With DFT-r2SCAN, we obtain for Ta₂NiAl₃ (space group R3̄m, #166) a main component Vzz of the EFG tensor at Ta of -6.60 ×10²¹ V/m², a quadrupole asymmetry parameter for tantalum of 0.00, a size of the Ta NMR quadrupolar coupling CQ of 506 MHz, a maximum tantalum nuclear quadrupole resonance (NQR) frequency of 108 MHz, a main component Vzz of the EFG tensor at Ni of -0.05 ×10²¹ V/m² and a quadrupole asymmetry parameter for nickel of 0.00.
With r²SCAN+rVV10, we obtain for SbNH3F6 (space group C2/c) a main component Vzz of the EFG tensor at N of 8.55 ×10²¹ V/m², a quadrupole asymmetry parameter for nitrogen of 0.02, a size of the N NMR quadrupolar coupling CQ of 4.23 MHz and a maximum nitrogen nuclear quadrupole resonance (NQR) frequency of 3.19 MHz.
With DFT-r2SCAN, we obtain for Pd₅AuP (space group P4/mmm, #123) a main component Vzz of the EFG tensor at P of 0.55 ×10²¹ V/m² and a quadrupole asymmetry parameter for phosphorus of 0.00.
With r²SCAN+rVV10, we obtain for BaCoZnP (space group P4/nmm, #129) a main component Vzz of the EFG tensor at Ba of -15.9 ×10²¹ V/m², a quadrupole asymmetry parameter for barium of 0.00, a size of the Ba NMR quadrupolar coupling CQ of 90.8 MHz, a maximum barium nuclear quadrupole resonance (NQR) frequency of 45.4 MHz, a main component Vzz of the EFG tensor at Co of -1.75 ×10²¹ V/m² and a quadrupole asymmetry parameter for cobalt of 0.00.